DFT results

HSE06, on the structure from r2SCAN predicts that rhombohedral NiGeO3 (R-3, no. 148) has an optical dielectric constant of 4.06. DFT (r2SCAN) gives Ca2Si5N8 (Cc) an optical dielectric constant of 4.06, a minimum optical vibrational frequency of 100 cm-1, an ω_max(Γ) with LO–TO splitting of 1135 cm-1 and a 1/ε_∞ − 1/ε_0 of 0.1541. HSE06, on the structure from r2SCAN+U predicts that K2V3O8 fresnoite has an optical dielectric constant of 3.15. hybrid DFT (HSE06) predicts that monoclinic hafnium oxide has an optical dielectric constant of 4.26, a minimum optical phonon frequency at q = 0 of 112 cm-1 and an ω_max(Γ) with LO–TO splitting of 808 cm-1. Experiment gives HfO2 (phase not stated) an electronic permittivity of 4 (from refractive index squared). r2SCANh gives dolomite-type barium titanium borate an optical dielectric constant of 3.62, a minimum optical phonon frequency at q = 0 of 90 cm-1 and an ω_max(Γ) with LO–TO splitting of 1424 cm-1. r2SCANh gives tetragonal CuZn2GaTe4 (I-42m, no. 121) an optical dielectric constant of 8.48, a minimum optical phonon frequency at q = 0 of 59 cm-1 and an ω_max(Γ) with LO–TO splitting of 218 cm-1. r2SCANh predicts that LiNbO3-type zinc metastannate (R3c, no. 161) has an optical dielectric constant of 4.06, a minimum optical phonon frequency at q = 0 of 113 cm-1 and an ω_max(Γ) with LO–TO splitting of 724 cm-1. r2SCANh predicts that monoclinic Sr7W4O19 (C2/m, no. 12) has an optical dielectric constant of 4.06, a minimum optical phonon frequency at q = 0 of -33 cm-1 and an ω_max(Γ) with LO–TO splitting of 906 cm-1. r2SCAN0 predicts that monoclinic YPtF7 (P21, no. 4) has an optical dielectric constant of 2.39, a minimum optical phonon frequency at q = 0 of 66 cm-1 and an ω_max(Γ) with LO–TO splitting of 700 cm-1. HSE06, on the structure from r2SCAN predicts that tetragonal Cu2MnSiS4 (I-4, no. 82) has an optical dielectric constant of 6.02. HSEsol predicts that orthorhombic TlBrCl (Fmm2, no. 42) has an optical dielectric constant of 3.48, a minimum optical phonon frequency at q = 0 of 23 cm-1 and an ω_max(Γ) with LO–TO splitting of 295 cm-1. DFT (r2SCAN) predicts that sinoite (disilicon dinitride oxide) has an optical dielectric constant of 3.19, a minimum optical phonon frequency at q = 0 of 185 cm-1, an ω_max(Γ) with LO–TO splitting of 1228 cm-1 and a mean infrared-active phonon frequency of 596 cm-1. HSE06, on the structure from r2SCAN+U predicts that tetragonal SrNi2V2O8 (I41cd, no. 110) has an optical dielectric constant of 4.19. DFT (r2SCAN) gives gugiaite (Ca2BeSi2O7) an optical dielectric constant of 2.85, a minimum optical phonon frequency at q = 0 of 93 cm-1, an ω_max(Γ) with LO–TO splitting of 1107 cm-1 and a mean infrared-active phonon frequency of 222 cm-1. hybrid DFT (HSE06) predicts that gamma-calcium orthogermanate has an optical dielectric constant of 2.86, a minimum optical phonon frequency at q = 0 of 71 cm-1 and an ω_max(Γ) with LO–TO splitting of 820 cm-1. hybrid DFT (HSE06) predicts that monoclinic Ba4Ga2O7 (P21/c, no. 14) has an optical dielectric constant of 3.45, a minimum optical phonon frequency at q = 0 of 35 cm-1 and an ω_max(Γ) with LO–TO splitting of 710 cm-1.